Simulation summary

Pb2HfZrO6 (P4/mmm); DFT-PBEsol (remark: doubtful); me* 0.26 m_0
BaSrZr2O6 (Amm2), under +4.5% shear between [010] and [001]; optB86b-vdW; me* 0.66 m_0
GeZr3O8 (P-4m2); DFT-PBE; me* 0.35 m_0
Os4GeSi3 (R3), (11-20)-plane biaxial strain: +1.5%; DFT (LDA) (remark: doubtful); me* 1.82 m_0
SrCaHfZrO6 (F-43m); DFT-r2SCAN; me* 0.52 m_0
Al4As3Sb (Cm); RPBE+D3; me* 0.14 m_0
K3Cl2Br (P-3m1); DFT-PBEsol; me* 0.36 m_0
Ga5AlN6 (Cm); DFT (LDA); me* 0.20 m_0
SnSi3O8 (C2), ε = +1% along [001], all other strain components zero; DFT (LDA); me* 0.68 m_0
YTlOSe (Pmm2), (010)-plane biaxial strain: +1.6%; DFT-PBEsol; me* 0.39 m_0
In2Al3BN6 (Cm); DFT-r2SCAN; me* 0.27 m_0
Ge2SSe (P21/m); DFT-PBE; me* 0.25 m_0
MoSeTe (P-6m2); DFT-r2SCAN; me* 0.65 m_0
ZnSiS3 (Cc), under uniaxial strain of +3% in the [001] direction; DFT-PBE; me* 0.67 m_0
GeSe (germanium(II) selenide) (P63mc), at 2 GPa; DFT (LDA); me* 1.07 m_0
Al3AsSb2 (P3m1); r2SCAN+rVV10; me* 0.14 m_0